N_O defect in melt-quenched amorphous InGaZnO4 (quench rate: 3 K/ps)
functional: HSE06 hybrid DFT
remark: a learned potential made the glass; not checked against measurements, and a related check on crystals missed; a single hole may be bound too weakly
standard deviation over sites of the effective correlation energy U: 0.49 eV

interstitial O in amorphous In-Ga-Zn oxide (In:Ga:Zn = 1:4:1)
functional: HSE06 (relaxed in HSE06)
remark: a learned potential made the glass; not checked against measurements, and a related check on crystals missed
standard deviation over sites of the effective correlation energy U: 0.50 eV

N-doped amorphous In-Zn-O (one N_O, In:Zn = 1:3)
functional: r2SCAN meta-GGA
remark: a learned potential made the glass; not checked against measurements, and a related check on crystals missed; a single hole may be bound too weakly
standard deviation over sites of the effective correlation energy U: 0.30 eV

N_O in amorphous In-Ga-Zn-O (In:Ga:Zn = 2:1:1)
functional: DD-PBE0
remark: a learned potential made the glass; not checked against measurements, and a related check on crystals missed; a single hole may be bound too weakly
standard deviation over sites of the effective correlation energy U: 0.64 eV

N_O in amorphous In-Ga-Zn-O (In:Ga:Zn = 3:2:1)
functional: HISS
remark: a learned potential made the glass; not checked against measurements, and a related check on crystals missed; a single hole may be bound too weakly
standard deviation over sites of the effective correlation energy U: 0.35 eV

N-doped amorphous In-Zn-O (one N_O, In:Zn = 5:1)
functional: DD-PBE0
remark: a learned potential made the glass; not checked against measurements, and a related check on crystals missed; a single hole may be bound too weakly
standard deviation over sites of the effective correlation energy U: 0.52 eV

N_O in amorphous In-Ga-Zn-O (In:Ga:Zn = 4:1:1)
functional: HSE06 hybrid DFT
remark: a learned potential made the glass; not checked against measurements, and a related check on crystals missed; a single hole may be bound too weakly
standard deviation over sites of the effective correlation energy U: 0.60 eV

N_O in amorphous In-Ga-Zn-O (In:Ga:Zn = 4:2:3)
functional: HSE06 hybrid DFT
remark: a learned potential made the glass; not checked against measurements, and a related check on crystals missed; a single hole may be bound too weakly
standard deviation over sites of the effective correlation energy U: 0.50 eV

O interstitial in amorphous In-Ga-Zn-O (In:Ga:Zn = 10:1:1)
functional: HSE06 (relaxed in HSE06)
remark: a learned potential made the glass; not checked against measurements, and a related check on crystals missed
standard deviation over sites of the effective correlation energy U: 0.50 eV

N-doped amorphous In-Zn-O (one N_O, In:Zn = 1:2)
functional: DD-PBE0
remark: a learned potential made the glass; not checked against measurements, and a related check on crystals missed; a single hole may be bound too weakly
standard deviation over sites of the effective correlation energy U: 0.55 eV

N-doped amorphous In-Zn-O (one N_O, In:Zn = 1:5)
functional: DD-PBE0
remark: a learned potential made the glass; not checked against measurements, and a related check on crystals missed; a single hole may be bound too weakly
standard deviation over sites of the effective correlation energy U: 0.33 eV

N_O in amorphous In-Ga-Zn-O (In:Ga:Zn = 1:1:4)
functional: HSE06 hybrid DFT
remark: a learned potential made the glass; not checked against measurements, and a related check on crystals missed; a single hole may be bound too weakly
standard deviation over sites of the effective correlation energy U: 0.61 eV

substitutional nitrogen impurity (N_O) in amorphous Ga2O3
functional: HSE06 hybrid DFT
remark: a learned potential made the glass; not checked against measurements, and a related check on crystals missed; a single hole may be bound too weakly
standard deviation over sites of the effective correlation energy U: 0.60 eV

N_O in amorphous In-Ga-Zn-O (In:Ga:Zn = 1:1:2)
functional: HISS
remark: a learned potential made the glass; not checked against measurements, and a related check on crystals missed; a single hole may be bound too weakly
standard deviation over sites of the effective correlation energy U: 0.51 eV

substitutional nitrogen impurity (N_O) in amorphous In2O3
functional: r2SCAN meta-GGA
remark: a learned potential made the glass; not checked against measurements, and a related check on crystals missed; a single hole may be bound too weakly
standard deviation over sites of the effective correlation energy U: 0.59 eV

N on O's site in amorphous In-Ga oxide (In:Ga = 1:1)
functional: HSE06 hybrid DFT
remark: a learned potential made the glass; not checked against measurements, and a related check on crystals missed; a single hole may be bound too weakly
standard deviation over sites of the effective correlation energy U: 0.61 eV

O interstitial in amorphous In-Ga-Zn-O (In:Ga:Zn = 3:1:1)
functional: HSE06 (relaxed in HSE06)
remark: a learned potential made the glass; not checked against measurements, and a related check on crystals missed
standard deviation over sites of the effective correlation energy U: 0.39 eV

O interstitial in amorphous In-Ga-Zn-O (In:Ga:Zn = 2:1:3)
functional: HSE06 (relaxed in HSE06)
remark: a learned potential made the glass; not checked against measurements, and a related check on crystals missed
standard deviation over sites of the effective correlation energy U: 0.34 eV